Crystal	Symmetry	Functional	Volume [Å³ per atom]
Zr2ZnAl3	R-3m	HISS	17